* Co2ZrSi2 (I4/mmm): LDA volume per atom 13 Å3/atom